Simulation summary

At the DFT-LDA level, the (010) surface plane of monoclinic Ba2CN2Br2 in No. 12 (d_slab = 6.9 Å) shows a theoretical smallest valence-to-conduction band gap at the same k-point of 3.240 eV.

At the r2SCAN meta-GGA level, a neutral Se vacancy in a sheet of Mg2SeI2 (35-atom cell) shows an IP of 4.82 eV.

At the r2SCAN meta-GGA level, hexagonal Nb2CrFe3 in No. 194 (remark: doubtful) shows an incompressibility of 157 GPa.

According to r2SCAN meta-GGA, the (101) surface plane of tetragonal Ta2WSi2 in No. 127 (d_slab = 12.4 Å) has a mean nearest-neighbor separation of 2.482 angstrom, a distance between the top and bottom atomic planes of the slab of 11.86 angstrom and a shortest interatomic distance d_min of 2.369 angstrom.

According to r²SCAN+D3(BJ)-ATM, neutral antisite W on the Pd sublattice (site 1 of 5) in tetragonal WPd12Sn3 in No. 123 (supercell size: 32 atoms) has a density of states within about 0.4 eV of the Fermi energy of 0.498 states/eV per atom.

At the r²SCAN+rVV10 level, Fe at the Zr position in monoclinic ZrSe3 (zirconium triselenide) in No. 11 (1/8 substitution) shows a lattice parameter a of 5.396 angstrom, a unit-cell parameter b of 3.760 angstrom, a c of 9.580 angstrom, an average distance from the impurity site to the 8 nearest atoms of 2.791 angstrom and a lattice volume change on a per-atom basis of 0.106 %.

At the r²SCAN+D3(BJ)-ATM level, Cd at the Ga position (site 1 of 5) in trigonal Ga5AlN5As in No. 156 (1/20 substitution) (remark: doubtful) shows a substitution energy E_sub of 1.49 eV.

According to HSE06 hybrid DFT, Sr2AgCu3Sb4 in P-4m2 has a density of states within about 0.4 eV of the Fermi energy of 0.260 states/eV per atom.